According to PET-OMAD-S+D3(BJ) (machine-learned potential), In3GaAs4 in P3m1 has a volume of 26.0 Å³ per atom.